First-principles data

CsK2Au3Bi2 in C2/m by r2SCAN+rVV10 -> density 7.47 g/cm3, decomposition energy (negative if stable) 35 meV per atom, E_coh per atom 2.80 eV per atom
Ce2Os6B in Fm-3m by r2SCAN meta-GGA -> E_form -0.04 eV per atom
AgInSe2 in Pna21 by DFT (PBE) -> density 5.45 g/cm3, E_coh per atom 2.94 eV per atom, electronic density of states at the Fermi level N(E_F) 0.00 per eV per atom [observed: AgInSe2 (I-42d): cohesive energy = 3.122 eV per atom (heat of atomization); AgInSe2 (chalcopyrite, I-42d): density = 5.81 g/cm³ (X-ray)]
CsCaBi in Pnma by r2SCAN+rVV10 -> shear modulus G 14 GPa, Young's modulus of elasticity 34 GPa
Li4Pt2AlPb in I-42d by r2SCAN meta-GGA -> density 8.93 g/cm3, E_coh per atom 3.64 eV per atom, electronic density of states at the Fermi level N(E_F) 0.34 per eV per atom
Rb2HfOF4 in P4/mmm by r2SCAN meta-GGA -> E_form -3.50 eV per atom
B4O5F2 in Pna2_1 by r2SCAN meta-GGA -> computed band gap E_g 9.11 eV
NiAuGa2 in P-3m1 by r2SCAN meta-GGA -> shear modulus G 24.5 GPa, Young's modulus of elasticity 69 GPa
Gd2FeOs3 in R-3m by r2SCAN meta-GGA -> maximum atomic magnetic moment μ_max 7.21 μ_B, net magnetization 1.27 T, magnitude of the spin polarization at the Fermi level 38 %, energy by which FM order is favored over the best competing order -94 meV per magnetic atom
SrHg3F8 in Pm-3m by PBE0 -> computed band gap E_g 4.37 eV
CaNi3Cu2 in P6/mmm by r2SCAN meta-GGA -> E_form -0.09 eV per atom
lead silicofluoride in I-4 by DFT (PBE) -> density 4.67 g/cm3, E_coh per atom 4.67 eV per atom